According to r2SCAN+rVV10, Rb2S2 in Immm has a mean Bader basin volume (Rb) of 29.3 Å³ and a mean Bader basin volume (S) of 36.7 Å³. At the r²SCAN level, AlNi14Co in Amm2 shows a formation energy of -0.1 eV/atom. At the r²SCAN level, Ru3La7 in Pnma shows an elastic constant (C11) of 70.6 GPa, an elastic constant (C12) of 23.6 GPa, an elastic constant (C13) of 33.9 GPa, an elastic constant (C22) of 58.1 GPa, an elastic constant (C23) of 28.2 GPa and an elastic constant (C33) of 62.3 GPa. According to r²SCAN, Pt12NiFe6 in R-3 has a site moments (Fe) of 3.38 μB and a site moments (Ni) of 0.92 μB. According to r²SCAN, Sn5Rh3Ca2 in Cmc21 has a plasma frequency of 3.66 eV, a rms Fermi velocity of 4.48 ×10⁵ m/s, a resistivity times mean free path of 17.4 ×10⁻¹⁶ Ω m², a lowest plasma frequency of 2.42 eV, a highest plasma frequency of 4.99 eV and a resistivity times mean free path along best axis of 9.70 ×10⁻¹⁶ Ω m². According to HSE06, Sr6As3N in P21/c has a computed band gap of 1.3 eV. At the r2SCAN+rVV10 level, C16H16N2O10Zn in P1 shows a formation energy of -0.5 eV/atom. According to r²SCAN, O3-CrKS2 has a gap slope with pressure of 19.5 meV/GPa, a computed gap slope with log volume of -1.19 eV, a computed least direct gap slope with log volume of -0.89 eV, a log moment slope with log volume of 0.35 and a hydrostatic bulk modulus of 61.1 GPa. At the r²SCAN level, Al5Zn in Cm shows a mean Bader basin volume (Zn) of 17.0 Å³ and a mean Bader basin volume (Al) of 15.6 Å³. According to r2SCAN+rVV10, the 121Sb Mössbauer spectrum of ZnSb2H4F16 in P-1 has an isomer shift against InSb (Sb) of 9.84 mm/s, a quadrupole coupling (Sb) of 5.00 mm/s, a field gradient Vzz (Sb) of -11.4 ×10²¹ V/m² and a field gradient's asymmetry (Sb) of 0.56. At the r²SCAN level, Ca3Ge3Si in C2/m shows a formation energy of -0.6 eV/atom. At the r²SCAN level, Ga2Mn5B2 in Cmce shows a volume of 11 Å³/atom. At the r²SCAN level, VTaSi in Pnma shows an elastic constant (C11) of 391 GPa, an elastic constant (C12) of 195 GPa, an elastic constant (C13) of 104 GPa, an elastic constant (C22) of 304 GPa, an elastic constant (C23) of 138 GPa and an elastic constant (C33) of 428 GPa. According to HSE06, PbSbO2Cl in Cmcm has a computed least direct gap of 2.84 eV, a computed band gap with spin-orbit coupling of 2.68 eV and a computed least direct gap with spin-orbit coupling of 2.68 eV. According to r²SCAN, the 119Sn Mössbauer spectrum of SnPt2 in Pnma has an isomer shift against CaSnO3 or SnO2 (Sn) of 1.43 mm/s, a quadrupole splitting (Sn) of 0.96 mm/s, a field gradient Vzz (Sn) of -11.4 ×10²¹ V/m² and a field gradient's asymmetry (Sn) of 0.39. According to HSE06, Na3LiSn2O6 in C2/m has a computed band gap of 4.5 eV.